When Mo₂Ga (space group I4/mmm) is calculated with rVV10, the V/N is 15.9 Å³/atom.
We ran PET-OMAD-S (machine-learned potential) on Si4Ge3Sn (space group Cm) and found that its frequency of the lowest Γ-point optical mode (negative values denote imaginary frequencies) is 39.36 cm-1.
When double perovskite Sr2AlTaO6 (space group Fm-3m) is calculated with G0W0+BSE, the E_B of the lowest-lying direct exciton is 0.954 eV and the n at 589 nm including e–h interaction is 2.027.
We ran HSE06+D3(BJ) on LiHgBr3 (space group C2/m) and found that its frequency of the lowest Γ-point optical mode (negative values denote imaginary frequencies) is 16.07 cm-1.
When Ga3P2Bi (space group P3m1) is calculated with r2SCAN, the V/N is 23.8 Å³/atom.
We ran PET-OMat-S (machine-learned potential) on Ru₂ZrGe (space group P4/mmm) and found that its maximum phonon frequency at Γ (simulation cell) is 259.1 cm-1.
We ran HSE06 on NiAs-type IrSn (space group P63/mmc) (at 1.5 GPa) and found that its near-Fermi-level density of states (DOS, window half-width ≈ 0.2 eV) is 0.286 states/eV per atom and its average electron speed at the Fermi level is 10.64 10⁵ m/s.
We ran BEEF-vdW on AgInSe (space group Cmcm) and found that its near-Fermi-level density of states (DOS, window half-width ≈ 0.2 eV) is 0.245 states/eV per atom.